First-principles data

Within r2SCAN, ScIrSb (F-43m) is found to have a bulk modulus of 136 GPa. Hf₃AlS₆ (No. 141) was studied in r2SCAN+rVV10, where its mean ε2 of the transitions between bands from 800 to 2500 nm equals 8.1, its mean absorption of a small sphere in water from 700 to 1350 nm equals 9.7 μm² per μm³ and its mean absorption of a small sphere in water from 400 to 700 nm equals 12.8 μm² per μm³. Within r2SCAN, TiSc₂B₄N (No. 160) is found to have a density of 4.14 g/cm³, an energy above competing phases of 81 meV/atom, a cohesive energy of 6.51 eV/atom and a states at Fermi level of 0.21 per eV per atom. Within Meep, on r2SCAN, Nb₄SiBi₂ (No. 140) is found to have a contrast of the mask's dense lines of 92.7 % and a mask's difference in best focus between two pitches of 8.1 nm. sodium holmium fluoride (NaHoF₄) (No. 88) (gap: HSE06, wavelength: 589, thickness: 500) was studied in r2SCAN with independent particles and HSE06's gap, at long wavelengths, where its long-wave refractive index by independent particles equals 1.46 and its long-wave birefringence by independent particles equals 0.007. Experimentally, NaHoF4 (hexagonal, P-6) has a refractive index of 1.51 (along c). Within r2SCANh, Mn2Ti3SnO12 (Cmm2) is found to have a formation energy of -2.6 eV/atom. Within strained cells' levels (r2SCAN, without spin-orbit coupling), Cd₃HgSb₃As₂P₃ (No. 4) is found to have an electrons' deformation potential of 3.0 eV. Within HSE06, Ni₂NaKO₄ (No. 1) is found to have a magnetic moment of 0.0 μB/atom.